First-principles data

[r2SCAN+rVV10 with HSE06 band edges] Fm-3m NaH(100) on P4/nmm WO3(001): Ev(NaH) - Ev(WO3) = 1.49 eV, Ec(NaH) - Ec(WO3) = 4.73 eV
[r2SCAN+rVV10] I-42d ZnGeAs2(110)/P-4m2 AlInP2(100) [zincblende (110)] heterojunction (remark: not checked against measurements): Ev(ZnGeAs2) - Ev(AlInP2) = 0.71 eV, Ec(ZnGeAs2) - Ec(AlInP2) = -0.50 eV